With r2SCAN ΔSCF, we obtain for an In atom (neighbours O at 2.09, 2.12, 2.13, 2.15, 2.24 and 2.32 Å; nearest metal Ga at 2.96 Å) in amorphous mixed oxide of indium, gallium and zinc in the atomic proportions 2:2:1 (defect-free quenched configuration #5) (remark: not checked against measurements; a learned potential made the glass) an In 3d core-level binding energy shift relative to the In average in the defect-free film of -0.46 eV. Calculations on an In atom (with a share of the trapped electrons; neighbours O at 2.09, 2.14, 2.14 and 2.28 Å; nearest metal In at 3.08 Å; 1.81 Å from the defect) at an O vacancy holding one H (charge -1; as H on metal; the missing O was bonded to 3 In; nearest metals In at 1.8 Å, In at 1.9 Å, In at 2.2 Å, In at 3.5 Å and In at 3.5 Å) in amorphous In2O3 with HSE06 ΔSCF on r2SCAN geometries (remark: not checked against measurements; a learned potential made the glass; it may ionize in a larger cell; metals trap two of the electrons, and in HSE06 such forms are almost never as stable as charge +1; without the cell's charged background, about 0.2 eV higher per unit of positive charge) yield an In 3d core-level binding energy shift relative to the In average in the defect-free film of -0.28 eV. Calculations on an In atom (with a share of the trapped electrons; neighbours O at 2.22, 2.31, 2.36 and 2.43 Å; nearest metal Zn at 2.96 Å; 2.47 Å from the defect) at interstitial H (charge -1; as a hydroxyl; nearest metals Zn at 2.4 Å, In at 2.5 Å, In at 2.5 Å, In at 2.6 Å and Ga at 2.9 Å) in amorphous InGaZnO4 with a low mass density of 5.53 g cm⁻³ with LAK ΔSCF on r2SCAN geometries (remark: not checked against measurements; a learned potential made the glass; it may ionize in a larger cell; metals trap two of the electrons, and in HSE06 such forms are almost never as stable as charge +1; without the cell's charged background, about 0.2 eV higher per unit of positive charge) yield an In 3d core-level binding energy shift relative to the In average in the defect-free film of -0.86 eV. With HSE06 ΔSCF on r2SCAN geometries, we obtain for an In atom (neighbours O at 2.09, 2.10, 2.13 and 2.25 Å; H at 1.87 Å; nearest metal Ga at 2.99 Å; 1.87 Å from the defect) at an O vacancy holding two H (charge +2; as one H on metal and a hydroxyl; the missing O was bonded to 3 In and 1 Zn; nearest metals In at 2.1 Å, In at 2.1 Å, In at 2.6 Å, Zn at 2.7 Å and In at 3.6 Å) in amorphous mixed oxide of indium, gallium and zinc in the atomic proportions 5:1:3 (remark: not checked against measurements; a learned potential made the glass; includes a lasting rearrangement of the glass; without the cell's charged background, about 0.2 eV higher per unit of positive charge) an In 3d core-level binding energy shift relative to the In average in the defect-free film of 0.35 eV.